First-principles data

| crystal | symmetry | functional | electronic DOS in a window of about ±0.4 eV centered on the Fermi energy [states/eV per atom] |
|---|---|---|---|
| TaCoSi | Pnma | DFT-HSE06 | 0.211 |